Computed values

Pt3Mg2O8 (#186) by PET-OMAD-S (machine-learned potential) -> lowest optical phonon at the zone centre (negative if imaginary) 62.54 cm⁻¹
PtS (platinum monosulfide) (#131) by DFT-PBE (remark: without LO-TO splitting) -> highest zone-center phonon frequency 455 cm⁻¹
Li2AuSb (F-43m), +2.4% uniaxial strain along [111] by DFT (r2SCAN) (remark: doubtful) -> longest distance from Au to its first shell of neighbours 2.931 Å
SnGe2Se2Te (#156), under uniaxial strain of -0.75% in the [11-20] direction by DFT-PBE -> volume 26.5 Å³ per atom
Ga2NSb (P3m1) by DFT-PBEsol -> density of states within about 0.2 eV of the Fermi level 0.388 states/eV per atom
NbMoO5 (I4mm) by DFT (r2SCAN) (remark: doubtful: it includes the strain energy of another functional's geometry) -> formation energy -2.34 eV per atom
Zn2STe (#160) by RPBE -> lowest optical phonon at the zone centre (negative if imaginary) 61.96 cm⁻¹
VNbTaN3 (#156) by MS2 -> density of states within about 0.2 eV of the Fermi level 0.085 states/eV per atom